{"formula": "bare Pt(111)", "case": "reaction HfCp2Me2 → Hf(C5H5)2Me* + Me* (HfCp2Me2 = bis(cyclopentadienyl)dimethylhafnium), 1.07 nm² cell", "xc": "r2SCAN+rVV10", "remark": "this method missed its lab check on barriers; a lower path may exist; its electronic state is in doubt", "apparent activation energy relative to the separated reactants [eV]": -1.96}
{"formula": "clean TiN(100)", "case": "reaction [CHO2]* + Ru(EtCp)2 → EtCp* + [CHO2]Ru(EtCp)* (Ru(EtCp)2 = bis(ethylcyclopentadienyl)ruthenium) at a full inhibitor layer of HCOOH (bound by HCOOH → CHO2* + ½ H2; 5.6 per nm²), 1.78 nm² surface unit cell", "xc": "optB88-vdW//r2SCAN+rVV10", "remark": "not checked against measurements; from a constrained structure, not a true saddle", "apparent activation energy relative to the separated reactants [eV]": 2.87, "barrier height measured from the adsorbed state [eV]": 3.87}